Zn$_2$C in P6$_3$/mmc by optB88-vdW -> density of electronic states g(E) within roughly 0.2 eV on either side of the Fermi level 0.367 states/eV per atom
Ga$_2$AlP$_3$ in P3m1 by PBEsol on HSE06 bands with spin–orbit coupling -> basal-plane μ$_p$ at room temperature 206.7 cm2/V·s, out-of-plane (c-axis) hole mobility at room temperature 144.4 cm2/V·s, hole mobility at room temperature averaged over directions in the strained plane 206.7 cm2/V·s, out-of-plane hole mobility at room temperature (normal to the strain plane) 144.4 cm2/V·s
Cr$_3$Si in Pm-3n, biaxial ε$_∥$ = -2.4%, (001) plane by r²SCAN -> crystal density 7.046 g/cm³, average nearest-neighbour interatomic distance 2.270 Å, distance from silicon to the closest atom in its first coordination shell 2.445 Å, d$_{max}$ from Si to its first coordination shell 2.518 Å, ε$_{zz}$ (z normal to the (001) plane) 1.308 %; vs lab value: unstrained Cr3Si (A15, Pm-3n): density 6.5 g/cm³
Cu$_2$CdPbSe$_2$Te$_2$ in Fmm2, at a pressure of 2 GPa by GGA-PBEsol -> density of electronic states g(E) within roughly 0.2 eV on either side of the Fermi level 0.260 states/eV per atom
LiRhF4 in Cmmm by PBEsol+DMFT -> largest paramagnetic-state d-shell local moment at long times 0.039 Bohr magnetons, maximum instantaneous local moment of a d shell 0.787 Bohr magnetons
Al$_5$P$_3$As$_2$ in I-4m2 by HSE -> calculated bandgap 2.13 eV
half-Heusler CuMgBi in F-43m, at 3 GPa by HSE03 -> min. optical phonon freq. at Γ (imag. as negative) 151.3 cm-1
TiW3S6Te2 in P3m1 by r2SCAN+rVV10 (remark: doubtful: it includes the strain energy of another functional's geometry) -> enthalpy of formation -0.80 eV per atom